Calculated properties

We ran PBEsol on tetragonal Ru2PtNi (space group P4mm) (+2.4% equibiaxial strain in (001)) and found that its cell volume per atom is 13.3 Å^3/atom.
When monoclinic GeC (space group Cm) is calculated with PET-OMat-S (machine-learned potential), the enthalpy of formation is 0.69 eV atom⁻¹.
When PdSnSe (space group P213) is calculated with MACE-MPA-0 (machine-learned potential), the cell volume per atom is 21.9 Å^3/atom.
When Hf2TiN3 (space group I4/mmm) (+3% shear strain between [110] and [001]) is calculated with PBE, the mean nearest-neighbour (NN) spacing is 2.186 Å, the shortest Hf–neighbor distance in the first coordination shell is 2.143 Å and the maximum first-shell Hf–neighbour separation r_max is 2.327 Å.
Experimentally, unstrained NaSb (P21/c) has a band gap of 0.82 eV. We ran RPBE on NaSb (space group P21/c) (-0.8% biaxial strain in the (100) plane) and found that its calculated band-gap energy is 0.41 eV.
When trigonal WMoRh3Al7 (space group P312) is calculated with MACE-MPA-0 (machine-learned potential), the Hill-averaged shear modulus GH is 65.64 GPa, the Young's modulus (Voigt–Reuss–Hill average) is 173.0 GPa, the c11 is 236.9 GPa, the c12 is 129.5 GPa, the c13 is 106.0 GPa and the c33 is 270.7 GPa.
We ran PBEsol on trigonal WMo2 (space group P-3m1) (+0.5% equibiaxial strain in (0001)) and found that its cell volume per atom is 15.6 Å^3/atom.
When a sheet of Sb2Ge2S5 is calculated with PBE, the E_vac − E_VBM is 5.57 eV.
When orthorhombic ordered Ta0.25Nb0.75C (space group Pmmm) (in the TaNb3N4 lattice) is calculated with PBE, the N(E) within ~0.2 eV of EF is 0.331 states/eV per atom.
When tetragonal Cu2SiO4 (space group I41/amd) (biaxially strained by +2.4% in the (001) plane, cell otherwise fixed) is calculated with PBE, the mean nearest-neighbour (NN) spacing is 1.765 Å, the shortest O–neighbor distance in the first coordination shell is 1.675 Å and the maximum first-shell O–neighbour separation r_max is 1.675 Å.
We ran MACE-MPA-0 (machine-learned potential) on CsSc2P2 (space group I4/mmm) (remark: doubtful: it relaxed to a cell whose proportions differ from the given one's by over 8%; without LO-TO splitting) and found that its highest optical phonon frequency at Γ is 233 cm^-1.
We ran MACE-MPA-0 (machine-learned potential) on tetragonal BaSrZrSnO6 (space group P4/nmm) and found that its bulk modulus is 142 GPa.
We ran LDA on Ge2S3Se (space group P3m1) (remark: doubtful: it includes the strain energy of another functional's geometry) and found that its enthalpy of formation is -0.34 eV atom⁻¹.
We ran r2SCAN on trigonal ordered Ga1.5Al1.5N2Sb (space group P3m1) (in the In3Al3N4Sb2 lattice) and found that its N(E) within ~0.4 eV of EF is 0.171 states/eV per atom.
When tetragonal Cs2PbBrI5 (space group I4mm) is calculated with PBEsol, the density is 5.167 g/cm3, the mean nearest-neighbour (NN) spacing is 3.158 Å, the lattice parameter along the a axis is 8.054 Å, the cell parameter along the c axis is 11.77 Å and the average of the 6 shortest interatomic distances from the Pb site is 2.934 Å.
We ran PBEsol on K4CdP2 (space group R-3m) (-0.8% uniaxial strain along [11-20]) and found that its calculated band-gap energy is 0.86 eV.